Calculated properties

Crystal	Case	Method	Remark	Result
surface reaction SiH₄* + I* ⟶ SiH₃* + HI* on the Mo(111) slab	-	RPBE//rev-vdW-DF2	not checked against measurements	Δ_rE for separately adsorbed species 0.77 eV
clean Ru(0001) surface	reaction BuSH → SBu* + H* (by S-H scission; BuSH = butanethiol), supercell area of 1.01 nm²	RPBE//r2SCAN+rVV10	not checked against measurements	energy of the adsorbed products relative to the separated reactants -1.76 eV
methylated amorphous SiO2 (a model of SiOCH), with 2.8 Si-CH3 and 1.4 OH per nm²	reaction O-H* + AlHMe2 → O-AlMe2* + H2 (AlHMe2 = hydridodimethylaluminium), 1.45 nm² cell	rev-vdW-DF2//r2SCAN+rVV10	not checked against measurements; one patch of a glass that a learned potential made; the slab may have a lower form	energy of the adsorbed products relative to the separated reactants -1.89 eV; reaction energy to the fully separated products, referenced to the separated reactants -1.84 eV; E_des of the gaseous product 0.06 eV